With HSE06 on r²SCAN geometries, we obtain for a Ga atom (neighbours O at 1.85, 1.88 and 1.91 Å; H at 1.57 Å; nearest metal In at 3.18 Å; 1.56 Å from the defect) at an O vacancy holding one H (charge 0; as H on metal; the missing O was bonded to 1 In and 2 Ga; nearest metals Ga at 1.9 Å, In at 2.1 Å, Ga at 2.1 Å, Ga at 3.1 Å and Ga at 3.6 Å) in a-In-Ga-O (cation ratio In:Ga = 1:5) (remark: not checked against measurements; a learned potential made the glass; this method's Ga and In couplings were 30 to 70% too small in two measured radicals; the isotropic part lacks core polarization; this form is never the stable one in HSE06) an isotropic component of the ⁶⁹Ga hyperfine coupling tensor of 221 MHz, a smallest-magnitude principal component of the ⁶⁹Ga HFC tensor of 208 MHz, a principal value of A(⁶⁹Ga) with the second-largest magnitude of 208 MHz and a ⁶⁹Ga hyperfine tensor eigenvalue of greatest magnitude of 248 MHz.

Calculations on orthorhombic TaRhGe [No. 62] (structure optimized with r2SCAN, axes chosen so that c > a > b) with LAK yield an areal ballistic conductance for transport normal to the (111) plane of 0.118 ×10¹⁵ S/m².

Calculations on a Si atom (bonded to N and 3 C; one of 2 alike) of intact adsorbed SiMe3(NHSiMe3) on bare Si(100), with buckled dimers (p(2×2)) (coverage 0.85 per nm²) with PBEsol ΔSCF on r²SCAN+rVV10 geometries (remark: not checked against measurements; at best metastable, as a reacted form is lower) yield a core-level Si 2p3/2 binding-energy shift (relative to Si bonded to N and 3 C in gaseous SiMe3(NHSiMe3)) of 0.64 eV.

Calculations on CH3NC(CH2)NCH3* → CH3NCNCH3* + CH2* on Si/CoSi2(111) (Si-terminated substrate, 16.1 added Si/nm²) (cell cross-section 1.12 nm^2) with r²SCAN+rVV10//rev-vdW-DF2 (remark: the same calculation in rev-vdW-DF2 missed its lab check on clean surfaces' barriers; the barrier may be too high, as the path starts above the reactants' lowest state; the surface itself rearranges) yield an activation energy from the adsorbed reactant of 2.15 eV and a reverse activation energy relative to the separately adsorbed products of 0.98 eV.

Calculations on the dipolar dissociation (DD) channel e⁻ + TeO2Cl → O⁻ + [TeOCl]⁺ + e⁻ (gas phase) with r²SCAN-D4//ωB97X-D3(BJ) (remark: not checked against measurements) yield a thermochemical reaction threshold ΔE(0 K) of 10.23 eV.

With LAK + Landauer transport, we obtain for Al at the Σ3 (110) twist grain boundary in bcc Mo (substituting for Mo, 4.75 solute atoms per nm²) (remark: the same calculation in r2SCAN missed its lab check on pure metals' clean boundaries; the solute hardly binds there; the solute's site lies off the boundary plane; may not be converged) a ΔγGB (specific resistance change from the clean GB) of 0.429 fΩ m², a specific resistance (resistance × area) of 1.22 fΩ m², a R̄ of 57.6 % and an area-normalised Landauer conductance, G/A of 0.4718 ×10¹⁵ S/m².

Calculations on Ru(CH3NC(CH3)NCH2) adsorbed on Ru/Si-terminated CsCl-type RuSi(110) with rev-vdW-DF2 (remark: this method missed its lab check) yield an E_f (vs. Ru(s), CH4(g), NH3(g), H2(g)) of 4.96 eV.

With RPBE on rescaled r²SCAN geometries, we obtain for an isolated 0.66 nm thick (100) slab of tetragonal tantalum phosphide [No. 109] (at 300 K, for charge transport in the [001] direction in a slab of 4 atomic planes) (remark: not checked against measurements) a width-normalised Sharvin conductance GSh/W of 1.94 G₀/nm, a ballistic conductance per unit cross-sectional area of 0.224 ×10¹⁵ S/m², a Sharvin conductance per unit area relative to the bulk value of 9.38 and a conductivity relative to bulk at the same constant relaxation time of 6.75.

With r²SCAN with semicore states, we obtain for a Ga atom (bonded to 4 O at 1.77 to 1.87 Å) in amorphous-phase Ga2O3 (melt-quench model no. 4, without defects) (remark: such values missed their lab check; a learned potential made the glass) a C_Q(⁷¹Ga) of -28.2 MHz.

Calculations on the reaction CN* → C* + N* on Si-terminated C54-TiSi2(111) with RPBE//rev-vdW-DF2 (remark: the surface itself rearranges) yield an activation energy from the adsorbed reactant of 1.05 eV.

With r²SCAN ΔSCF on r²SCAN+rVV10 geometries, we obtain for an Al atom (in AlCl3HHfO2; bonded to 2 O, and to 2 O of the surface) of the adsorbed product of the step Al-O-H* + HfCl4 → Al-O-HfCl3* + HCl (earlier: AlMe3 monomer binds at O-H and loses Me as CH4, then H2O replaces the grafted group's Me with OH, releasing CH4 (twice)) on hydroxylated α-cristobalite SiO2(101) (single silanols, 4.9 OH/nm²) (0.61 nm⁻² coverage) (remark: its lab check passed, but had no case like this; its calibration, in a metal, may not carry over; the product may have lower forms) an Al 2p3/2 core-level binding energy (CLBE, from the surface's pre-adsorption vacuum level, aligned to one measured peak) of 80.24 eV.

With LDA, we obtain for wurtzite Al0.83Sc0.17N with Gd on 8.33% of the cation sites (stress-free, one quasi-random Al36Sc8Gd4N48 cell, uniform polarization reversal through the layered hexagonal structure) (remark: not checked against measurements) a ferroelectric switching energy barrier of 126.2 meV per formula unit and an E_reversed − E_initial (dopants fixed in place) of 3.6 meV per formula unit.

With r²SCAN, we obtain for orthorhombic nickel monosilicide [No. 62] (MnP-type, b < a < c, equibiaxial tensile strain in the (010) plane, relaxed along the plane normal) a lowest Christoffel eigenvalue ρv² over all propagation directions (2.5% biaxial strain) of 13.2 GPa.

Calculations on N_O in amorphous In-Ga-Zn-O (In:Ga:Zn = 2:1:3) (O site, originally CN = 4 with r(Zn–O) = 1.98, 2.02 Å and r(In–O) = 2.07, 2.23 Å) with DD-PBE0 (remark: a learned potential made the glass; not checked against measurements, and a related check on crystals missed; one site in one model) yield a trap depth Ec − Et (1-/1+) of 1.30 eV and a trap level Et − Ev (1-/1+) of 1.76 eV.

Calculations on the reaction O-H* + HfCl4 → O-HfCl3* + HCl at a full inhibitor layer of (dimethylamino)trimethylsilane (bound by SiMe3(NMe2) + H* → SiC3H9* + C2H7N; 2.5 per nm²) on disordered RuO2 layer on Ru(0001), with 3.8 OH per nm² (a model of ruthenium's native oxide) (simulation cell cross-section 1.57 nm²) with rev-vdW-DF2//r²SCAN+rVV10 (remark: not checked against measurements; its electronic state is in doubt; one patch of a glass that a learned potential made; other bonds change too; the inhibitors move aside, over an unknown barrier) yield a reaction energy to the fully separated products, referenced to the separated reactants of -0.72 eV.

Calculations on the reaction SnH3* + H* → SnH2* + H2(g) (elimination from an adsorbed fragment; the group's H leaves with the other site's H) at neighbouring atoms of two dimers in one row (Ge-SnH3 and Ge-H) on H/Si(001)-(2×1), H-covered everywhere but the reaction site (periodic surface cell, 2.36 nm²) with r²SCAN+rVV10 (remark: not checked against measurements; a spin crossing wasn't calculated; its electronic state is in doubt; the path's product lies well above the lowest) yield a backward barrier from the adsorbed products of 0.07 eV.